DFT results

## one Ag atom on free-standing pristine monolayer 1T-SnS2
r2SCAN+rVV10 results
remark: not checked against measurements
out-of-plane migration barrier through the layer from the landing site: 2.78 eV

## ferroelectric orthorhombic hafnium(IV) oxide, O_i, charge +1, spin 1/2, about C1 symmetry, nucleus: O with 4 Hf at 2.13 to 2.30 Å, 2.54 Å from the atom with the most spin
HSE06 results
remark: this charge is never the stable one; the electron may be partly the host's own
Fermi contact hyperfine coupling a_iso of ¹⁷O: -3.60 MHz
anisotropic part b of the ¹⁷O hyperfine interaction (A∥ = a_iso + 2b): -2.81 MHz
¹⁷O quadrupole coupling constant: -1.28 MHz
EFG asymmetry parameter η: 0.55
net unpaired spin inside the atomic Voronoi polyhedron: 0.014 electrons
spin-up minus spin-down s occupation in the atom's PAW sphere: 0.001 electrons